Simulation summary

[PBEsol] Ba8PdPtP2 (C2/m, #12): DOS within ~0.4 eV of E_F = 0.758 states/eV per atom, Voigt–Reuss–Hill shear modulus = 5.00 GPa, E_Hill = 13.36 GPa, maximum zone-centre vibrational frequency of the computational cell = 208.5 1/cm, E_mix (ref. Ba4PtP and Ba4PdP, both P2/m) = -0.483 meV per atom, Poisson's ratio (Voigt–Reuss–Hill average) = 0.337
[HSE06] Ba2PtI (P2_1/m, #11): DOS within ~0.4 eV of E_F = 0.438 states/eV per atom
[r2SCAN] Y2InN (C2/m, #12): DOS within ~0.4 eV of E_F = 0.481 states/eV per atom
[PBEsol] AlSe (Fm-3m, #225): DOS within ~0.4 eV of E_F = 0.420 states/eV per atom, maximum zone-centre vibrational frequency of the computational cell = 178.2 1/cm
[r2SCAN] Sn2Si4GeC (Cmm2, #35): DOS within ~0.4 eV of E_F = 0.114 states/eV per atom, maximum zone-centre vibrational frequency of the computational cell = 549.4 1/cm, E_mix (ref. Sn2Si5C and Sn2Ge5C, both Cmm2) = -9.956 meV per atom
[PBEsol] CaLaRu2Sn2 (P4mm, #99): DOS within ~0.4 eV of E_F = 0.601 states/eV per atom
[PBEsol] Ti2WC2 (Cm): DOS within ~0.4 eV of E_F = 0.366 states/eV per atom
[SCAN] SrHg2Al2 (Fmmm, #69): DOS within ~0.4 eV of E_F = 0.361 states/eV per atom